First-principles data

Within r2SCAN-L, a SrPtAgGa2(100) slab (P4/nmm) (4.4 Å film) is found to have an E_vac − EF of 3.22 eV.
Within DFT-PBEsol, the (110) surface of NiCuAl2 (Fm-3m) (10.3 Å film) is found to have a density of electronic states g(E) within roughly 0.2 eV on either side of the Fermi level of 0.366 states/eV per atom.
a RhPdNiAl(110) slab (F-43m) (8.4 Å film) was studied in DFT (r2SCAN) (remark: doubtful: it includes the strain energy of another functional's geometry), where its surface energy per unit area equals 1.82 J m-2.
Within PET-OMat-S (machine-learned potential), a substitutional Zn impurity at the Li site (ZnLi) (site 2 of 2) in Li2CaHfF8 (I-4) (1 in 4) is found to have a substitutional energy of 4.92 eV.
Within hybrid DFT (HSE06), NiI3 (P321) (remark: doubtful) is found to have a computed energy band gap of 0.00 eV.
Within DFT-PBEsol, a substitutional Ga impurity at the Al site (GaAl) (next to 4 Al, 2 Nb, 4 Ni and 4 Ru) in NbRu2NiAl2 (Amm2) (12.5% Ga) is found to have a density of electronic states g(E) within roughly 0.4 eV on either side of the Fermi level of 0.554 states/eV per atom.
SnMoSe3Te (Pm) was studied in rev-vdW-DF2, where its E_form equals -0.20 eV/atom.
A substitutional Br impurity at the B site (BrB) (3-fold site) in Ti3B4 (Immm) (25% Br) was studied in DFT (LDA), where its density of electronic states g(E) within roughly 0.4 eV on either side of the Fermi level equals 0.390 states/eV per atom.
an Au5Al(10-10) slab (P-62m) (12.9 Å film) was studied in DFT-PBEsol, where its surface energy per unit area equals 1.15 J m-2.
Within DFT (r2SCAN), MgBeSi2As3P (P1) is found to have a hole effective mass mh* harmonically averaged over directions of 0.315 m_0, a Hill shear modulus of 45.70 GPa, a Young's modulus (Voigt–Reuss–Hill average) of 114.6 GPa, a ΔE_mix vs. I-4 MgBeSi2As4 and I-4 MgBeSi2P4 of 2.922 meV atom⁻¹, a ν (Hill average) of 0.254 and a polycrystalline longitudinal elastic wave velocity vl of 6.297 km s⁻¹.
Within HISS, a Sc6ZnSe5(010) slab (C2/m) (11.4 Å film) is found to have an E_vac − EF of 2.74 eV.
Within DFT-PBEsol, Mg3ZnCd2S4Se2 (P1) is found to have a hole effective mass mh* harmonically averaged over directions of 0.522 m_0, a median optical excitation energy of 5.873 eV and a ΔE_mix vs. Cmc21 Mg2CdS2Se and Cmc21 Zn2CdS2Se of 3.469 meV atom⁻¹.